Calculated properties

Task: estimate the EAM (force field) result for NiCoFe₂ (P4/mmm, No. 123) (remark: doubtful: it relaxed to a cell whose proportions differ from the given one's by over 8%).
Answer: bulk modulus 157 GPa

Q: What does MACE-MPA-0 (machine-learned potential) give for NbTiO₄ (I-4m2, No. 119)?
A: The average volume per atom is 13 Å³/atom.

Task: estimate the optB86b-vdW result for TaTiSiGe(010) surface (Cm, No. 8) (t_film = 3.6 Å).
Answer: calculated energy band gap 0.0 eV

Task: estimate the DFT (PBE) result for PtLi(11-20) surface (P-6m2, No. 187) (t_film = 8.3 Å).
Answer: γ_surf 1.5 J m⁻²

Q: What does r2SCAN+D3(BJ) give for a nanosheet of monoclinic GeAs (layer count 2)?
A: The conduction band minimum below the vacuum level is 3.8 eV.

Task: estimate the PBE+D3(BJ) result for a nanosheet of GaInSeTe (P3m1, No. 156) (layer count 2) (remark: doubtful).
Answer: ionization potential 4.7 eV

Q: What does BLYP+D3(BJ) give for CaLi₂SiO₄ (I-42m, No. 121)?
A: The calculated energy band gap is 5.7 eV.

Task: estimate the DFT-LDA result for NiVSi(110) surface (F-43m, No. 216) (t_film = 7.8 Å).
Answer: ionization potential 5.1 eV

Task: estimate the DFT (PBE) result for SnGeSTe(11-20) surface (R3m, No. 160) (t_film = 6.2 Å).
Answer: conduction band minimum below the vacuum level 4.0 eV

Task: estimate the DFT (r2SCAN) result for SiGe₂C₂ (Cm, No. 8).
Answer: electronic DOS in a window of about ±0.4 eV centered on the Fermi energy 0.106 states/eV per atom

Task: estimate the PBEsol+D3(BJ) result for a nanosheet of BiLiCl₂Br₂ (Cmmm, No. 65) (layer count 1).
Answer: conduction band minimum below the vacuum level 3.7 eV

Task: estimate the DFT-LDA result for Au incorporated on the Pb sublattice in α-PbF₂ (1 of 8 replaced).
Answer: total spin magnetic moment of the cell 1 μ_B and maximum site-projected spin moment 0.564 μ_B

Q: What does DFT-LDA give for a neutral Ti-on-Nb antisite defect in Co₄NbTi (F-43m, No. 216) (supercell of 24 atoms)?
A: The electronic DOS in a window of about ±0.4 eV centered on the Fermi energy is 1.398 states/eV per atom.

Q: What does DFT (r2SCAN) give for SrMgC2O6 (Pmc21)?
A: The hole effective mass (harmonic mean over directions) is 2.374 m_0.

Task: estimate the PET-OMAD-S (machine-learned potential) result for cubic K₂SiF₆(110) surface (Fm-3m, No. 225) (t_film = 11.4 Å).
Answer: γ_surf 0.2 J m⁻²

Task: estimate the RPBE result for rock-salt TaC(110) surface (Fm-3m, No. 225) (t_film = 11.0 Å).
Answer: electronic DOS in a window of about ±0.2 eV centered on the Fermi energy 0.362 states/eV per atom

Task: estimate the PET-OMat-S (machine-learned potential) result for a neutral missing In atom (site 2 of 3) in In₆P₃As₂Sb (P-4m2, No. 115) (24-atom supercell, elemental reference states).
Answer: ΔEf 2.2 eV

Q: What does PET-MAD-S 1.6 (machine-learned potential) give for As incorporated on the Te sublattice in Hf₂SSe₂Te (P3m1, No. 156) (1 of 4 replaced) (remark: doubtful: it includes the strain energy of another functional's geometry)?
A: The substitution energy is 1.1 eV.

Q: What does DFT (r2SCAN) give for ordered Ga₀.₂Al₀.₈As(010) surface (Cm, No. 8) (t_film = 6.0 Å)?
A: The mean nearest-neighbor separation is 2.436 angstrom, the distance between the top and bottom atomic planes of the slab is 4.475 angstrom and the closest atom–atom distance is 2.417 angstrom.

Task: estimate the DFT-LDA result for a neutral Cl-on-Br antisite in Na2ClBr (R-3m) (28-atom cell).
Answer: mean outward NN displacement Δr around the defect -0.076 angstrom and maximum change in position of a host atom 0.076 angstrom

Task: estimate the DFT (PBEsol) result for VNbN₂ (P-6, No. 174).
Answer: average volume per atom 10 Å³/atom

Q: What does PBE0@PBE give for a nanosheet of Ga₂In₂SSe₃ (Cm, No. 8) (layer count 2) (remark: doubtful)?
A: The ionization potential is 6.4 eV.

Q: What does DFT (PBE) give for CrSi2-type TaGe₂(0001) surface (t_film = 6.8 Å)?
A: The electronic DOS in a window of about ±0.2 eV centered on the Fermi energy is 0.663 states/eV per atom.

Task: estimate the DFT (PBE) result for the (110) surface of Fe2NiNO (I4mm) (5.9 Å film).
Answer: WF 4.3 eV

Task: estimate the DFT-LDA result for a (0001)-oriented film of Cu₂Co (~13 Å thick ({111} of the parent cubic lattice)).
Answer: total magnetic moment per atom 0.5 μ_B/atom

Task: estimate the DFT (PBE) result for Sn substituting for Sb in zinc-blende InSb (F-43m) (1 in 16).
Answer: unit-cell edge length a 6.634 angstrom, average distance from the dopant site to its 4 nearest neighbors 2.829 angstrom and relative variation of the volume per atom -0.025 %

Q: What does DFT (PBEsol) give for In3AlP3Sb (Aem2) (remark: doubtful: the gap is so narrow that the bands may be inverted)?
A: The electron effective mass is 0.06 m_0.

Task: estimate the DFT (PBE) result for BiPd₂Sb(11-20) surface (P-6m2, No. 187) (t_film = 8.4 Å).
Answer: WF 4.5 eV

Q: What does DFT (r2SCAN) give for Cd incorporated on the Al sublattice in AlLiSi (P4/nmm, No. 129) (25% Cd-doped)?
A: The unit-cell edge length a is 4.014 angstrom, the lattice parameter c is 6.791 angstrom, the average distance from the dopant site to its 12 nearest neighbors is 2.887 angstrom and the relative variation of the volume per atom is 2.619 %.

Task: estimate the DFT (PBEsol) result for perovskite TiCaO₃(001) surface (Pnma, No. 62) (t_film = 5.3 Å).
Answer: γ_surf 1.0 J m⁻²

Task: estimate the SevenNet-l3i5+D3(BJ) (machine-learned potential) result for a neutral Sb-on-As antisite in Ga3As2Sb (Cm) (30-atom cell, from the pure elements).
Answer: ΔEf 0.5 eV

Task: estimate the DFT (PBEsol) result for L11 PtCu (R-3m).
Answer: mean carrier speed at the Fermi energy 7.187 10⁵ m/s